Relaxed structures from a DFT study of Al(CH3CH(CH2)CH3)Cl adsorbed on Al-terminated Ni2Al3(10-11)

They can include metastable forms and reference structures, such as a clean host or a free molecule. Learned potentials proposed many of the starting structures, and made any amorphous part.

A slab (Al61C4ClH9Ni30), relaxed in rev-vdW-DF2 with the first 50 atoms held:
105
Lattice="11.7163 0 0 -5.5533 10.3166 0 0 0 27.5" pbc="T T F"
Al 5.361 1.13 6
Al 1.908 3.193 6
Al -1.546 5.256 6
Al 6.716 7.32 6
Al 3.262 9.383 6
Al 2.685 0.572 6.108
Al 8.154 1.882 6.054
Al -0.769 2.635 6.108
Al 4.7 3.946 6.054
Al 7.493 4.698 6.108
Al 1.246 6.009 6.054
Al 4.039 6.762 6.108
Al -2.208 8.072 6.054
Al 0.585 8.825 6.108
Al 6.055 10.136 6.054
Ni 9.837 0.777 7.418
Ni 6.383 2.841 7.418
Ni 2.929 4.904 7.418
Ni -0.524 6.967 7.418
Ni -3.978 9.031 7.418
Ni 7.162 0.221 7.528
Ni 3.708 2.284 7.528
Ni 0.254 4.348 7.528
Ni -3.2 6.411 7.528
Ni 5.063 8.474 7.528
Al 2.598 0.427 8.839
Al -0.856 2.49 8.839
Al 7.407 4.553 8.839
Al 3.953 6.617 8.839
Al 0.499 8.68 8.839
Al 5.391 1.179 8.892
Al 8.184 1.932 8.946
Al 1.937 3.243 8.892
Al 4.73 3.995 8.946
Al -1.517 5.306 8.892
Al 1.276 6.059 8.946
Al 6.746 7.369 8.892
Al -2.178 8.122 8.946
Al 3.292 9.433 8.892
Al 6.085 10.185 8.946
Ni 7.074 0.074 10.257
Ni 3.62 2.138 10.257
Ni 0.166 4.201 10.257
Ni -3.287 6.264 10.257
Ni 4.975 8.328 10.257
Ni 0.945 1.582 10.366
Ni 9.207 3.645 10.366
Ni 5.753 5.708 10.366
Ni 2.299 7.771 10.366
Ni -1.155 9.835 10.366
Al 8.087 1.806 11.641
Al 1.212 5.913 11.642
Al -2.262 7.985 11.636
Al 6.004 10.046 11.636
Al 2.618 0.46 11.721
Al -0.849 2.506 11.701
Al 4.64 3.845 11.671
Al 7.42 4.567 11.706
Al 3.959 6.635 11.706
Al 0.51 8.694 11.7
Al 5.411 1.207 11.816
Al 1.952 3.272 11.818
Al -1.486 5.345 11.767
Al 6.764 7.401 11.767
Al 3.312 9.478 11.767
Ni 0.836 1.392 13.164
Ni 9.12 3.46 13.188
Ni 5.653 5.54 13.168
Ni 2.178 7.607 13.188
Ni -3.947 9.082 13.244
Ni -1.269 9.649 13.163
Ni 9.874 0.87 13.267
Ni 6.417 2.944 13.263
Ni 3.005 4.981 13.265
Ni -0.46 7.043 13.268
Al 7.962 1.625 14.41
Al 1.111 5.716 14.41
Al -2.363 7.794 14.411
Al 5.883 9.866 14.41
Al 2.652 0.516 14.49
Al -0.696 2.696 14.455
Al 7.544 4.752 14.46
Al -1.538 5.229 14.465
Al 4.063 6.832 14.46
Al 6.699 7.291 14.479
Al 0.605 8.918 14.455
Al 3.233 9.378 14.465
Al 5.293 1.141 14.572
Al 1.95 3.136 14.578
Al 4.648 3.855 14.593
Al 3.565 2.032 16.493
Cl 4.778 4.079 16.929
H 1.1 0.293 17.009
H -2.165 9.337 16.983
C 1.098 0.172 18.111
C -2.249 9.261 18.086
H -2.753 8.309 18.319
H -4.995 9.557 18.342
C 3.266 1.466 18.386
H 0.529 1.016 18.53
H -1.224 9.218 18.486
C 2.532 0.142 18.645
H 4.268 1.443 18.852
H 2.726 2.301 18.869
H -3.088 10.316 19.742

A slab (Al61C4ClH9Ni30), relaxed in rev-vdW-DF2 with the first 50 atoms held:
105
Lattice="11.7163 0 0 -5.5533 10.3166 0 0 0 27.5" pbc="T T F"
Al 5.361 1.13 6
Al 1.908 3.193 6
Al -1.546 5.256 6
Al 6.716 7.32 6
Al 3.262 9.383 6
Al 2.685 0.572 6.107
Al 8.154 1.882 6.054
Al -0.769 2.635 6.107
Al 4.7 3.946 6.054
Al 7.493 4.698 6.107
Al 1.246 6.009 6.054
Al 4.039 6.762 6.107
Al -2.208 8.072 6.054
Al 0.585 8.825 6.107
Al 6.055 10.136 6.054
Ni 9.837 0.777 7.418
Ni 6.383 2.841 7.418
Ni 2.929 4.904 7.418
Ni -0.524 6.967 7.418
Ni -3.978 9.031 7.418
Ni 7.162 0.221 7.528
Ni 3.708 2.284 7.528
Ni 0.254 4.348 7.528
Ni -3.2 6.411 7.528
Ni 5.063 8.474 7.528
Al 2.598 0.427 8.839
Al -0.856 2.49 8.839
Al 7.407 4.553 8.839
Al 3.953 6.617 8.839
Al 0.499 8.68 8.839
Al 5.391 1.179 8.892
Al 8.184 1.932 8.946
Al 1.937 3.243 8.892
Al 4.73 3.995 8.946
Al -1.517 5.306 8.892
Al 1.276 6.059 8.946
Al 6.746 7.369 8.892
Al -2.178 8.122 8.946
Al 3.292 9.433 8.892
Al 6.085 10.185 8.946
Ni 7.074 0.074 10.257
Ni 3.62 2.138 10.257
Ni 0.166 4.201 10.257
Ni -3.287 6.264 10.257
Ni 4.975 8.328 10.257
Ni 0.945 1.582 10.366
Ni 9.207 3.645 10.366
Ni 5.753 5.708 10.366
Ni 2.299 7.771 10.366
Ni -1.155 9.835 10.366
Al 8.098 1.794 11.638
Al 4.649 3.857 11.636
Al 1.181 5.933 11.642
Al 6.02 10.041 11.641
Al 2.604 0.446 11.707
Al -0.845 2.502 11.697
Al 7.428 4.589 11.725
Al 3.959 6.632 11.7
Al -2.269 7.972 11.671
Al 0.513 8.695 11.707
Al 5.409 1.211 11.766
Al 1.957 3.288 11.768
Al -1.495 5.334 11.811
Al 6.76 7.4 11.818
Al 3.323 9.472 11.767
Ni 0.823 1.418 13.189
Ni 6.412 2.891 13.242
Ni 9.094 3.46 13.155
Ni 5.646 5.518 13.168
Ni 2.21 7.587 13.188
Ni -1.256 9.666 13.169
Ni 9.9 0.856 13.267
Ni 2.966 4.997 13.271
Ni -0.492 7.071 13.263
Ni -3.905 9.109 13.264
Al 8.004 1.617 14.419
Al -0.748 2.736 14.45
Al 4.529 3.676 14.412
Al 1.048 5.747 14.409
Al 5.916 9.842 14.408
Al 2.709 0.642 14.461
Al 5.348 1.099 14.479
Al 1.882 3.186 14.466
Al 7.462 4.629 14.499
Al 4.111 6.83 14.451
Al 0.633 8.876 14.462
Al 3.264 9.362 14.463
Al -1.628 5.273 14.563
Al 6.756 7.264 14.575
Al -2.262 7.984 14.592
Al 8.344 6.192 16.488
Cl -2.135 8.19 16.944
H 5.596 4.992 17.027
H 7.557 3.466 17.432
H 5.115 3.504 17.896
C 5.714 4.425 17.968
C 7.186 4.116 18.255
C 8.032 5.4 18.284
H -2.684 5.191 18.706
H 5.286 5.046 18.773
H 7.566 6.149 18.951
H 6.728 2.388 19.519
C 7.32 3.317 19.556
H 8.369 3.047 19.748
H 6.964 3.914 20.411

A slab (Al61C4ClH9Ni30), relaxed in rev-vdW-DF2 with the first 50 atoms held:
105
Lattice="11.7163 0 0 -5.5533 10.3166 0 0 0 27.5" pbc="T T F"
Al 5.361 1.13 6
Al 1.908 3.193 6
Al -1.546 5.256 6
Al 6.716 7.32 6
Al 3.262 9.383 6
Al 2.685 0.572 6.108
Al 8.154 1.882 6.054
Al -0.769 2.635 6.108
Al 4.7 3.946 6.054
Al 7.493 4.698 6.108
Al 1.246 6.009 6.054
Al 4.039 6.762 6.108
Al -2.208 8.072 6.054
Al 0.585 8.825 6.108
Al 6.055 10.136 6.054
Ni 9.837 0.777 7.418
Ni 6.383 2.841 7.418
Ni 2.929 4.904 7.418
Ni -0.524 6.967 7.418
Ni -3.978 9.031 7.418
Ni 7.162 0.221 7.528
Ni 3.708 2.284 7.528
Ni 0.254 4.348 7.528
Ni -3.2 6.411 7.528
Ni 5.063 8.474 7.528
Al 2.598 0.427 8.839
Al -0.856 2.49 8.839
Al 7.407 4.553 8.839
Al 3.953 6.617 8.839
Al 0.499 8.68 8.839
Al 5.391 1.179 8.892
Al 8.184 1.932 8.946
Al 1.937 3.243 8.892
Al 4.73 3.995 8.946
Al -1.517 5.306 8.892
Al 1.276 6.059 8.946
Al 6.746 7.369 8.892
Al -2.178 8.122 8.946
Al 3.292 9.433 8.892
Al 6.085 10.185 8.946
Ni 7.074 0.074 10.257
Ni 3.62 2.138 10.257
Ni 0.166 4.201 10.257
Ni -3.287 6.264 10.257
Ni 4.975 8.328 10.257
Ni 0.945 1.582 10.366
Ni 9.207 3.645 10.366
Ni 5.753 5.708 10.366
Ni 2.299 7.771 10.366
Ni -1.155 9.835 10.366
Al 8.1 1.795 11.635
Al 4.65 3.855 11.64
Al 1.18 5.933 11.641
Al 6.02 10.041 11.642
Al 2.604 0.446 11.706
Al -0.847 2.502 11.697
Al 7.43 4.592 11.729
Al 3.958 6.631 11.699
Al -2.269 7.971 11.672
Al 0.512 8.694 11.705
Al 5.41 1.21 11.765
Al 1.957 3.288 11.769
Al -1.495 5.333 11.809
Al 6.76 7.4 11.819
Al 3.322 9.472 11.767
Ni 0.825 1.418 13.187
Ni 6.413 2.888 13.241
Ni 9.088 3.457 13.165
Ni 5.647 5.522 13.162
Ni 2.211 7.585 13.19
Ni -1.255 9.665 13.167
Ni 9.903 0.855 13.268
Ni 2.967 4.997 13.27
Ni -0.493 7.071 13.26
Ni -3.903 9.107 13.265
Al 7.999 1.602 14.411
Al -0.742 2.74 14.444
Al 4.537 3.687 14.42
Al 1.043 5.741 14.406
Al 5.92 9.844 14.411
Al 2.706 0.636 14.461
Al 5.34 1.101 14.476
Al 1.89 3.183 14.468
Al 7.444 4.626 14.512
Al 4.114 6.827 14.45
Al 0.635 8.878 14.459
Al 3.27 9.357 14.464
Al -1.635 5.276 14.55
Al 6.762 7.264 14.582
Al -2.259 7.985 14.597
Al 8.358 6.169 16.491
Cl -2.1 8.197 16.927
H 8.944 3.189 16.994
H -1.014 4.878 17.827
H 7.549 2.773 18.028
C 8.616 3.051 18.041
C 7.985 5.499 18.334
H 6.918 5.207 18.354
H 9.185 2.205 18.458
C 8.853 4.334 18.843
C -1.377 4.698 18.855
H 8.082 6.367 19.009
H -0.768 3.886 19.283
H -1.191 5.612 19.44
H 8.552 4.125 19.889

A slab (Al61C4ClH9Ni30), relaxed in rev-vdW-DF2 with the first 50 atoms held:
105
Lattice="11.7163 0 0 -5.5533 10.3166 0 0 0 27.5" pbc="T T F"
Al 5.361 1.13 6
Al 1.908 3.193 6
Al -1.546 5.256 6
Al 6.716 7.32 6
Al 3.262 9.383 6
Al 2.685 0.572 6.107
Al 8.154 1.882 6.054
Al -0.769 2.635 6.107
Al 4.7 3.946 6.054
Al 7.493 4.698 6.107
Al 1.246 6.009 6.054
Al 4.039 6.762 6.107
Al -2.208 8.072 6.054
Al 0.585 8.825 6.107
Al 6.055 10.136 6.054
Ni 9.837 0.777 7.418
Ni 6.383 2.841 7.418
Ni 2.929 4.904 7.418
Ni -0.524 6.967 7.418
Ni -3.978 9.031 7.418
Ni 7.162 0.221 7.528
Ni 3.708 2.284 7.528
Ni 0.254 4.348 7.528
Ni -3.2 6.411 7.528
Ni 5.063 8.474 7.528
Al 2.598 0.427 8.839
Al -0.856 2.49 8.839
Al 7.407 4.553 8.839
Al 3.953 6.617 8.839
Al 0.499 8.68 8.839
Al 5.391 1.179 8.892
Al 8.184 1.932 8.946
Al 1.937 3.243 8.892
Al 4.73 3.995 8.946
Al -1.517 5.306 8.892
Al 1.276 6.059 8.946
Al 6.746 7.369 8.892
Al -2.178 8.122 8.946
Al 3.292 9.433 8.892
Al 6.085 10.185 8.946
Ni 7.074 0.074 10.257
Ni 3.62 2.138 10.257
Ni 0.166 4.201 10.257
Ni -3.287 6.264 10.257
Ni 4.975 8.328 10.257
Ni 0.945 1.582 10.366
Ni 9.207 3.645 10.366
Ni 5.753 5.708 10.366
Ni 2.299 7.771 10.366
Ni -1.155 9.835 10.366
Al 8.088 1.806 11.642
Al 1.212 5.913 11.642
Al -2.264 7.984 11.638
Al 6.003 10.046 11.636
Al 2.618 0.46 11.722
Al -0.849 2.505 11.7
Al 4.639 3.846 11.671
Al 7.421 4.569 11.707
Al 3.958 6.635 11.707
Al 0.509 8.692 11.697
Al 5.412 1.208 11.81
Al 1.952 3.272 11.819
Al -1.486 5.346 11.766
Al 6.764 7.401 11.767
Al 3.312 9.478 11.768
Ni 0.838 1.391 13.167
Ni 9.118 3.461 13.188
Ni 5.653 5.54 13.169
Ni 2.178 7.608 13.189
Ni -3.949 9.081 13.242
Ni -1.267 9.649 13.154
Ni 9.874 0.87 13.271
Ni 6.416 2.944 13.263
Ni 3.004 4.981 13.267
Ni -0.461 7.046 13.267
Al 7.957 1.621 14.41
Al 1.107 5.716 14.409
Al -2.358 7.805 14.418
Al 5.884 9.866 14.412
Al 2.656 0.507 14.491
Al -0.698 2.702 14.451
Al 7.542 4.749 14.462
Al -1.544 5.235 14.463
Al 4.063 6.832 14.462
Al 6.703 7.289 14.479
Al 0.606 8.925 14.45
Al 3.236 9.376 14.466
Al 5.282 1.146 14.56
Al 1.946 3.138 14.58
Al 4.648 3.857 14.592
Al 3.539 2.064 16.486
Cl 4.774 4.056 16.948
H 0.787 0.874 17.036
H -2.802 9.644 17.339
H 6.48 9.666 17.847
C 0.921 0.266 17.949
C -3.157 10.259 18.197
C 3.245 1.224 18.264
H 4.249 0.997 18.668
H 0.507 0.851 18.788
H 2.787 1.949 18.96
H -3.594 8.478 19.391
C -3 9.403 19.457
H -1.948 9.122 19.616
H -3.337 9.961 20.346

A slab (Al61C4ClH9Ni30), relaxed in rev-vdW-DF2 with the first 50 atoms held:
105
Lattice="11.7163 0 0 -5.5533 10.3166 0 0 0 27.5" pbc="T T F"
Al 5.361 1.13 6
Al 1.908 3.193 6
Al -1.546 5.256 6
Al 6.716 7.32 6
Al 3.262 9.383 6
Al 2.685 0.572 6.108
Al 8.154 1.882 6.054
Al -0.769 2.635 6.108
Al 4.7 3.946 6.054
Al 7.493 4.698 6.108
Al 1.246 6.009 6.054
Al 4.039 6.762 6.108
Al -2.208 8.072 6.054
Al 0.585 8.825 6.108
Al 6.055 10.136 6.054
Ni 9.837 0.777 7.418
Ni 6.383 2.841 7.418
Ni 2.929 4.904 7.418
Ni -0.524 6.967 7.418
Ni -3.978 9.031 7.418
Ni 7.162 0.221 7.528
Ni 3.708 2.284 7.528
Ni 0.254 4.348 7.528
Ni -3.2 6.411 7.528
Ni 5.063 8.474 7.528
Al 2.598 0.427 8.839
Al -0.856 2.49 8.839
Al 7.407 4.553 8.839
Al 3.953 6.617 8.839
Al 0.499 8.68 8.839
Al 5.391 1.179 8.892
Al 8.184 1.932 8.946
Al 1.937 3.243 8.892
Al 4.73 3.995 8.946
Al -1.517 5.306 8.892
Al 1.276 6.059 8.946
Al 6.746 7.369 8.892
Al -2.178 8.122 8.946
Al 3.292 9.433 8.892
Al 6.085 10.185 8.946
Ni 7.074 0.074 10.257
Ni 3.62 2.138 10.257
Ni 0.166 4.201 10.257
Ni -3.287 6.264 10.257
Ni 4.975 8.328 10.257
Ni 0.945 1.582 10.366
Ni 9.207 3.645 10.366
Ni 5.753 5.708 10.366
Ni 2.299 7.771 10.366
Ni -1.155 9.835 10.366
Al 8.102 1.795 11.633
Al 4.648 3.858 11.633
Al 1.186 5.927 11.637
Al 6.011 10.044 11.637
Al 2.604 0.446 11.702
Al -0.851 2.503 11.705
Al 7.427 4.587 11.728
Al 3.962 6.627 11.705
Al -2.267 7.973 11.66
Al 0.513 8.694 11.702
Al 5.414 1.218 11.754
Al 1.957 3.284 11.764
Al -1.495 5.331 11.82
Al 6.757 7.4 11.82
Al 3.319 9.47 11.764
Ni 0.82 1.403 13.197
Ni 6.418 2.898 13.215
Ni 9.073 3.459 13.191
Ni 5.653 5.502 13.191
Ni -0.479 7.059 13.238
Ni 2.201 7.577 13.196
Ni -3.919 9.114 13.238
Ni -1.245 9.683 13.157
Ni 9.9 0.842 13.26
Ni 2.956 4.989 13.26
Al 7.993 1.594 14.399
Al 4.523 3.667 14.399
Al 1.049 5.741 14.421
Al 5.912 9.835 14.421
Al 2.713 0.637 14.457
Al 5.351 1.112 14.467
Al -0.758 2.72 14.451
Al 1.876 3.183 14.462
Al 4.109 6.812 14.451
Al -2.275 7.96 14.498
Al 0.629 8.88 14.457
Al 3.267 9.351 14.462
Al 7.421 4.577 14.594
Al -1.615 5.27 14.581
Al 6.761 7.266 14.582
Al -3.263 6.307 16.447
Cl 7.199 4.203 16.893
H -0.746 7.99 17.03
H -2.991 9.319 17.035
C -0.749 8.063 18.136
C -2.918 9.351 18.14
C -2.952 6.822 18.352
H -0.184 8.967 18.411
H -2.391 10.279 18.411
H -0.208 7.185 18.521
H -3.946 9.408 18.532
C -2.185 8.114 18.662
H -2.44 5.954 18.805
H 7.758 6.856 18.808
H -2.124 8.213 19.764
